DFT results

the study of a defect (r2SCAN, against HSE06's band edges) run on Zn5Te4Se (space group I-4), Sb on Te's site finished: E_form (mid-gap Fermi level, growth conditions favoring the defect) = 0.26 eV
the study of a defect (r2SCAN, against HSE06's band edges, with one trapped carrier's self-interaction removed) run on mullite-type Al4Bi2O9, F in an interstitial position finished: E_form (mid-gap Fermi level, growth conditions favoring the defect) = 0.75 eV, fluorine interstitial defect formation energy relative to the pure element, with the Fermi level at midgap = -2.23 eV
the study of a defect (r2SCAN+rVV10, against HSE06's band edges) run on BN (space group #186), C-for-N substitution finished: E_form (mid-gap Fermi level, growth conditions favoring the defect) = 0.04 eV
the study of a defect (r2SCAN+rVV10, against HSE06's band edges) run on OsAs4 (space group #14), H in an interstitial position finished: E_form (mid-gap Fermi level, growth conditions favoring the defect) = 1.14 eV
the study of a defect (r2SCAN+rVV10, against HSE06's band edges) run on AlZnHgCuTe4 (space group #82), H in an interstitial position finished: E_form (mid-gap Fermi level, growth conditions favoring the defect) = 1.80 eV
the study of a defect (r2SCAN, against HSE06's band edges) run on ZnMg2O3 (space group #123), H in an interstitial position finished: E_form (mid-gap Fermi level, growth conditions favoring the defect) = 1.94 eV
the study of a defect (r2SCAN, against HSE06's band edges) run on ZnP2O6 (space group #15), Ru in an interstitial position finished: E_form (mid-gap Fermi level, growth conditions favoring the defect) = 4.90 eV, ruthenium interstitial defect formation energy relative to the pure element, with the Fermi level at midgap = 4.90 eV
the study of a defect (r2SCAN, against HSE06's band edges, with one trapped carrier's self-interaction removed) run on BeMg3Te4 (space group #31), Cu-for-Mg substitution finished: E_form (mid-gap Fermi level, growth conditions favoring the defect) = 0.02 eV
the study of a defect (r2SCAN, against HSE06's band edges) run on Be12GeSi8B3C9N3 (space group #185), H in an interstitial position finished: E_form (mid-gap Fermi level, growth conditions favoring the defect) = 2.10 eV
the study of a defect (r2SCAN+rVV10, against HSE06's band edges) run on ThTl2Br6 (space group #14), Se-for-Br substitution finished: E_form (mid-gap Fermi level, growth conditions favoring the defect) = 0.57 eV
the study of a defect (r2SCAN, against HSE06's band edges, with one trapped carrier's self-interaction removed) run on ZrSr6O8 (space group #225), Na-for-Sr substitution finished: E_form (mid-gap Fermi level, growth conditions favoring the defect) = -0.31 eV
the study of a defect (r2SCAN, against HSE06's band edges) run on NdTmO2Te (space group I4mm), interstitial H finished: E_form (mid-gap Fermi level, growth conditions favoring the defect) = 1.40 eV, formation energy of interstitial H⁺ with the Fermi level at the valence band maximum = 1.04 eV